Simulation summary

According to r²SCAN+SOC, zinc incorporated on the copper sublattice (Zn_{Cu}) in Cu2MgPd9 in P4/mmm (1 in 8) (remark: doubtful: it includes the strain energy of another functional's geometry) has a substitution energy of -1.04 eV.
At the DFT (LDA) level, Sn substituting for Ti in L12 TiAl3 in Pm-3m (1 in 8) (remark: doubtful: it includes the strain energy of another functional's geometry) shows a substitution energy of 3.35 eV.
According to DFT-PBEsol, gallium incorporated on the titanium sublattice (Ga_{Ti}) in SnTi3 in Pm-3m (1 in 24) has a substitution energy of -0.40 eV.
According to r²SCAN+SOC, substitutional sodium (Na_{W}) in W (wolfram) in Im-3m (1 in 32) has a substitution energy of 3.85 eV.